Calculated properties

## oxygen vacancy in amorphous In–W–O (In:W = 5:1), site-averaged value
DD-PBE0 results
remark: a learned potential made the glass; leaves out levels buried in the valence band, so may be too shallow
filled Kohn-Sham defect level relative to the conduction band minimum (charge 0): -2.30 eV

## Zn- and W-codoped o-Hf$_{0.5}$Zr$_{0.5}$O$_2$ (Pca2₁), Zn at 6.25% and W at 6.25% of the cation sublattice, zero external stress, random alloy modelled by one Hf$_{14}$Zr$_{14}$Zn$_2$W$_2$O$_{64}$ SQS
DFT (LDA) results
remark: not checked against measurements
Hill bulk modulus: 215 GPa
Hill shear modulus: 103 GPa

## bare (010) β-Ga$_2$O$_3$, surface Ga atom (bonded to H and 3 O; 0.1 Å above the adsorbate-free surface's top heavy atom) beside reacted Si2H6 (split into H5Si2 (on O) and H (on Ga)), 0.73 nm⁻² coverage
r2SCAN ΔSCF on r2SCAN+rVV10 geometries results
remark: its lab check passed, but had no case like this; the surface is metastable, as it has a lower form; its calibration, in a metal, may not carry over; other products may be lower
core-level Ga 2p3/2 binding energy (from the vacuum level of the adsorbate-free surface, calibrated to one measured line): 1123.25 eV

## amorphous multicomponent oxide with In, Ga and Zn cations in a mole ratio of 1:4:1, Zn atom (bonded to 4 O; 3.13 Å from the defect) at an O vacancy holding one H (charge -1; as H on metal; the missing O was bonded to 1 In, 1 Ga and 1 Zn; nearest metals Zn at 2.2 Å, Ga at 2.2 Å, In at 2.5 Å, Ga at 2.8 Å and Zn at 3.1 Å)
DFT-r2SCAN results
remark: not checked against measurements; a learned potential made the glass; it may ionize in a larger cell; metals trap two of the electrons, and in HSE06 such forms are almost never as stable as charge +1; without the cell's charged background, about 0.2 eV higher per unit of positive charge; with the core hole its sign may differ
initial-state Zn 1s binding-energy shift (relative to its element's mean in the defect-free film): -0.10 eV
initial-state Zn 1s binding-energy shift (relative to the same atom without the defect): -0.15 eV

## rhenium (P6$_3$/mmc, No. 194), freestanding 1.91 nm (10$\bar{1}$0) film, atomic layers: 16, termination: Re (both surfaces), as-cut outer layer spacing: 0.80 Å
PBEsol on rescaled r2SCAN geometries results
remark: this method missed its lab check on elements' work functions
work function: 4.80 eV

## m-hafnium oxide, Si substitutional on Hf adjacent to an In substitutional on Hf (Si$_{Hf}$–In$_{Hf}$), charge state 0, total spin 1/2, approximate point group C1
PBEsol on HSE06 geometries results
remark: a lower, rearranged state exists
net spin on all the Hf atoms: -0.01 electrons
net spin on all the In atoms: 0.00 electrons
net spin on all the O atoms: 1.01 electrons
net spin on all the Si atoms: 0.00 electrons

## MoO2(acac)2 adsorbed on Mo(321) precovered with 7.8 O per nm², 1.67 nm² cell, acac: acetylacetonate
r2SCAN+rVV10//rev-vdW-DF2 results
remark: the same calculation in rev-vdW-DF2 missed its lab check on clean surfaces; an adsorbed state may be short-lived; it binds differently on the clean surface
change in adsorption energy from the clean surface (positive if weaker): 3.66 eV

## gas-phase formation of W(OH)₂Br₃ and HBr from W(OH)Br₄ and H₂O by protonolysis
r2SCAN-D4//ωB97X-D3(BJ) results
remark: the same calculation in ωB97M-V missed its lab check on transition metals' reaction enthalpies; strong spin-orbit coupling is left out
reaction enthalpy at 298 K: -9.2 kJ/mol

## diffusion of the interstitial O along the (101) twin boundary in C54 TiSi2, with a the shortest axis and c the longest
DFT-PBEsol results
remark: not checked against measurements
segregation energy from the same defect in bulk TiSi2 (negative if bound): -0.39 eV

## reaction RhCp(CO)2* → RhCp(CO)* + CO* on Rh(211) precovered with 7.9 NH per nm², cell cross-section 1.78 nm^2
r2SCAN+rVV10//rev-vdW-DF2 results
remark: the same calculation in rev-vdW-DF2 missed its lab check on clean surfaces' barriers; the barrier may be too high, as the path starts above the reactants' lowest state; the slab's lower magnetic state isn't used
energy of the transition state relative to the gas-phase reactant: -2.67 eV
energy of the transition state less that on the clean surface, both relative to the gas: 2.53 eV

## low quartz (silica), H at an interstitial site adjacent to the O vacancy (H$_{i}$–V$_{O}$), net magnetization 1 μB (q = 0), 0 μB (q = -1), metastable geometry for q = 0
HISS results
remark: one charge is never the lowest (negative U); one vibration describes it poorly; such values missed their lab check
Huang Rhys factor (charge 0, from the geometry of charge -1): 72
effective phonon energy (charge 0, along the 0/-1 configuration coordinate): 30 meV
Huang Rhys factor (charge -1, from the geometry of charge 0): 68
effective phonon energy (charge -1, along the 0/-1 configuration coordinate): 38 meV
emission width at 0 K (hole capture at charge -1): 0.55 eV

## CuAu-I ordered As$_2$GaIn, As vacancy adjacent to a Te substitutional on As (V$_{As}$–Te$_{As}$), In and Ga in alternate (001) planes (the real alloy is mostly random), charge +2, atom: Te with 2 Ga at 2.71 to 2.75 Å and 2 In at 2.83 to 2.93 Å, part of the defect
HSE06 ΔSCF on r2SCAN geometries results
remark: such values missed their lab check, which had only other elements; one k-point can split like atoms by about 0.3 eV
core-level Te 3d binding-energy shift (relative to Te on As's site at charge +1): 0.01 eV

## atomic P on the Si-terminated hexagonal MoSi2(10-11) surface, P at its most stable site, 1.4 atoms/nm²
rev-vdW-DF2 results
largest displacement of a host atom: 0.15 Å
strain energy of the host lattice: 0.21 eV

## vapor-phase conversion of SiBr$_2$(CH$_3$)$_2$ and Al(CH$_3$)$_3$ into SiBr(CH$_3$)$_3$ and Al(CH$_3$)$_2$Br by exchange of ligands
ωB97M-V//ωB97X-D3(BJ) results
remark: not checked against measurements
reaction enthalpy at 298 K: -80.0 kJ/mol
Gibbs energy of reaction at 100 °C and 1 bar: -79.8 kJ/mol
Gibbs energy of reaction at 200 °C and 1 bar: -80.1 kJ/mol
Gibbs energy of reaction at 300 °C and 1 bar: -80.4 kJ/mol
Gibbs energy of reaction at 400 °C and 1 bar: -80.8 kJ/mol

## BAs (space group F-43m) doped with Mg to 2.3×10²¹ cm⁻³ (6.25% substitution of B), periodic neutral impurities, r2SCAN lattice of the undoped host, spin-orbit coupling neglected
DFT-r2SCAN results
remark: not checked against measurements
spectral weight kept by the unfolded band (at the Fermi surface): 55 %
share of the band on Mg (at the Fermi surface): 3.4 %
share of the band on the replaced atom before doping (at the Fermi surface): 2.8 %

## F diffusion along the coincidence interface of Rh(111) with N-terminated TiN(111), matched at 16:13 surface cells, rotated by 13.9°, TiN strained by -0.4% and -0.4%
RPBE results
remark: the same calculation in r2SCAN missed its lab check; an idealized interface; metastable, as the host can rebuild around the defect; some host atoms leave their sites in the lowest form
activation energy in the easiest direction minus the bulk's: -0.66 eV
activation energy in the easiest direction minus the bulk's, plus the segregation energy: -2.51 eV

## bare wurtzite ZnO(10-10), ordered monolayer of the sulfonic acid C4H10O3S (R-SO3H → RSO3* + H*, R = butyl, H* on a surface anion), 2.39 molecules per nm², 2 per cell
r2SCAN+rVV10 on rev-vdW-DF2 geometries results
remark: this kind of calculation missed its lab check; such changes were mostly too negative
change in work function on coating (the step in the vacuum level, with no band bending): 0.22 eV

## Os2Al3 (I4/mmm), free-standing 3.09 nm thick (101) film, 51 atomic layers, both faces Al-terminated and cut 0.59 Å above the next Al layer, 300 K, current along [1-1-1]
PBEsol on rescaled r2SCAN geometries results
remark: not checked against measurements; functionals differ widely on its moments
ballistic conductance per width: 8.58 G₀/nm
ballistic conductance per cross-sectional area: 0.215 ×10¹⁵ S/m²
ratio to the bulk's ballistic conductance per area: 0.693
ratio to the bulk's conductivity (at the same constant relaxation time): 0.485

## SiCl$_3$F* → SiCl$_2$F* + Cl* elementary reaction on Si-terminated ZrSi$_2$ ((021) facet, axes c < a < b)
RPBE//rev-vdW-DF2 results
remark: not checked against measurements
reaction energy (each species adsorbed separately): -1.06 eV

## a free-standing (011) film of 8 cation layers cut from polar orthorhombic (Pca21) ZrO2, polar axis c, at -1.5% biaxial strain, bare
r2SCAN+rVV10 results
remark: this method missed its lab check; it may have no barrier to the lower form; only metastable
change from the bulk in the spacing between cation layers 1 and 2 (counted from the polarization's positive face): -1.8 %
change from the bulk in the spacing between cation layers 2 and 3 (counted from the polarization's positive face): -1.5 %
change from the bulk in the spacing between cation layers 3 and 4 (counted from the polarization's positive face): -0.5 %
change from the bulk in the spacing between cation layers 4 and 5 (counted from the polarization's positive face): 4.2 %
change from the bulk in the spacing between cation layers 5 and 6 (counted from the polarization's positive face): -4.4 %
change from the bulk in the spacing between cation layers 6 and 7 (counted from the polarization's positive face): 9.7 %

## Ag(111) surface, no adsorbates or surface termination groups, reaction TiCl4 → TiCl3* + Cl* (dissociative adsorption), periodic surface cell, 1.15 nm²
transition-state theory on r2SCAN+rVV10 results
remark: this method missed its lab check on barriers; a structure isn't fully relaxed
log10 of the rate constant of crossing the barrier in s⁻¹ (from the adsorbed state, 100 °C): 6.6
log10 of the rate constant of crossing the barrier in s⁻¹ (from the adsorbed state, 200 °C): 7.8
log10 of the rate constant of crossing the barrier in s⁻¹ (from the adsorbed state, 300 °C): 8.5
log10 of the rate constant of crossing the barrier in s⁻¹ (from the adsorbed state, 400 °C): 9.0

## amorphous multicomponent oxide with In, Ga and Zn cations in a mole ratio of 1:1:2, O atom (bonded to 1 In and 2 Ga; 2.95 Å from the defect) at an O vacancy holding one H (charge +1; as H on metal; the missing O was bonded to 1 Ga and 2 Zn; nearest metals Ga at 1.9 Å, Zn at 1.9 Å, Zn at 2.5 Å, Ga at 3.3 Å and Zn at 3.4 Å)
HSE06 on r2SCAN geometries results
remark: such values missed their lab check; a learned potential made the glass
quadrupole coupling C_Q of ¹⁷O: 6.16 MHz

## the reaction AlH(CH3)2* → AlH(CH3)* + CH3* on Al-terminated θ-CuAl2(001) precovered with 2.2 dmap per nm², 1.83 nm² cell, dmap: 1-dimethylamino-2-propoxide
rev-vdW-DF2 results
remark: this method puts whole depositions too far uphill; the layer rearranges into a higher form than its reference, and a lower one may exist; the surface itself rearranges
reaction energy (each species adsorbed separately): -0.19 eV

## indium phosphide, Sn substitutional on In adjacent to a C substitutional on P (Sn$_{In}$–C$_{P}$), charge 0, atom: In with 1 C at 2.27 Å and 3 P at 2.59 to 2.60 Å, 2.3 Å from the defect
PBEsol ΔSCF on r2SCAN geometries results
remark: such values missed their lab check, which had only other elements; one k-point can split like atoms by about 0.3 eV
core-level In 3d binding-energy shift (relative to the perfect crystal): -0.12 eV